When the gas-phase reaction Ru(EtCp)(dmpd) + SiH(NH2)3 → RuH(EtCp) + Si(NH2)3(CH(C(CH2)(CH3))2) (second reactant: a molecular model of a hydride on nitride; surface modeled: silicon nitride; dmpd: 2,4-dimethylpentadienyl) is calculated with ωB97X-D3(BJ), the internuclear separation of the reacting Ru–C bond in the first reactant is 2.13 Å, the Mayer bond order (MBO) of the reactive Ru–C bond in the first reactant is 2.96, the q_Hirshfeld(Ru) in the first reactant is 0.34 e, the d(Si–H) of the reacting bond in the second reactant is 1.49 Å, the Mayer's bond order for the reacting silicon-hydrogen bond in the second-listed reactant is 0.95 and the Hirshfeld partial charge on the Si atom of the second reactant is 0.42 e.